| Crystal | Symmetry | System | Functional | Nearest-neighbour Li–C distance, charge state 0 [Å] |
|---|---|---|---|---|
| C | Fd-3m | interstitial Li | hybrid DFT (HSE06) | 1.61 |